K3ClBr2 (space group P-6m2), P-6m2 order with 19% unlike pairs; DFT (PBEsol); total energy minus that of the P-6m2 configuration in which 38% of pairs are unlike: 1.509 meV/atom